Computed values

amorphous In-Ga-Zn oxide (In:Ga:Zn = 3:2:1), H atom (neighbours Ga at 1.63 Å (which has 4 O), In at 1.84 Å (4 O); nearest O at 2.34 and 2.35 Å) at an O vacancy with one H 3.1 Å away (charge 0; as H on metal; the missing O was bonded to 2 In and 2 Ga; the metals nearest to the vacant site are Zn at 2.2 Å, In at 2.2 Å, In at 2.3 Å, In at 2.5 Å and Ga at 3.6 Å) by r2SCAN (remark: not checked against measurements; a learned potential made the glass; it may ionize in a larger cell; this form is never the stable one in HSE06) => ¹H isotropic hyperfine coupling constant 30.6 MHz, smallest-magnitude eigenvalue of the ¹H hyperfine matrix 29.5 MHz, middle eigenvalue of the ¹H hyperfine matrix (ordered by magnitude) 30.1 MHz, ¹H A-tensor principal value (largest by absolute value) 32.1 MHz
a-Ga-Zn-O (cation ratio Ga:Zn = 1:5), H atom (neighbours Zn at 1.64 Å (which has 2 O), Zn at 2.25 Å (4 O); nearest O at 2.83 and 2.85 Å) at an O vacancy holding one H (charge 0; as H on metal; the missing O was bonded to 4 Zn; nearest metals Zn at 1.9 Å, Zn at 2.0 Å, Zn at 2.1 Å, Zn at 2.4 Å and Zn at 3.6 Å) by r2SCAN (remark: not checked against measurements; a learned potential made the glass; this form is never the stable one in HSE06) => ¹H isotropic hyperfine coupling constant 82.8 MHz, smallest-magnitude eigenvalue of the ¹H hyperfine matrix 80.5 MHz, middle eigenvalue of the ¹H hyperfine matrix (ordered by magnitude) 81.3 MHz, ¹H A-tensor principal value (largest by absolute value) 86.5 MHz
a-In-Zn-O (cation ratio In:Zn = 1:2), H atom (neighbours Zn at 1.75 Å (which has 5 O), Zn at 1.77 Å (4 O); nearest O at 2.44 and 2.54 Å) at an O vacancy with one H 2.0 Å away (charge 0; as H on metal; the missing O was bonded to 2 In and 2 Zn; the metals nearest to the vacant site are Zn at 1.9 Å, In at 2.0 Å, In at 2.2 Å, Zn at 3.0 Å and Zn at 3.3 Å) by LAK on r²SCAN geometries (remark: not checked against measurements; a learned potential made the glass; it may ionize in a larger cell; this form is never the stable one in HSE06) => ¹H isotropic hyperfine coupling constant 112 MHz, smallest-magnitude eigenvalue of the ¹H hyperfine matrix 110 MHz, middle eigenvalue of the ¹H hyperfine matrix (ordered by magnitude) 111 MHz, ¹H A-tensor principal value (largest by absolute value) 115 MHz
amorphous InGaZnO$_4$, H atom (neighbours Zn at 1.69 Å (which has 3 O), Zn at 1.77 Å (3 O); nearest O at 2.63 and 2.79 Å) at an O vacancy holding one H (charge 0; as H on metal; the missing O was bonded to 1 Ga and 3 Zn; nearest metals Zn at 1.7 Å, Zn at 1.9 Å, Ga at 2.1 Å, Zn at 2.2 Å and In at 3.4 Å) by LAK on r²SCAN geometries (remark: not checked against measurements; a learned potential made the glass; it may ionize in a larger cell; this form is never the stable one in HSE06) => ¹H isotropic hyperfine coupling constant 233 MHz, smallest-magnitude eigenvalue of the ¹H hyperfine matrix 229 MHz, middle eigenvalue of the ¹H hyperfine matrix (ordered by magnitude) 232 MHz, ¹H A-tensor principal value (largest by absolute value) 237 MHz
a-Ga-Zn-O (cation ratio Ga:Zn = 1:2), H atom (neighbours Ga at 1.70 Å (which has 3 O), Zn at 1.74 Å (2 O); nearest O at 2.56 and 2.90 Å) at an O vacancy holding one H (charge 0; as H on metal; the missing O was bonded to 2 Ga and 1 Zn; nearest metals Zn at 1.6 Å, Ga at 1.9 Å, Ga at 2.1 Å, Zn at 3.1 Å and Zn at 3.5 Å) by HSE06 on r²SCAN geometries (remark: not checked against measurements; a learned potential made the glass; this form is never the stable one in HSE06) => ¹H isotropic hyperfine coupling constant 97 MHz, smallest-magnitude eigenvalue of the ¹H hyperfine matrix 92.0 MHz, middle eigenvalue of the ¹H hyperfine matrix (ordered by magnitude) 95.0 MHz, ¹H A-tensor principal value (largest by absolute value) 106 MHz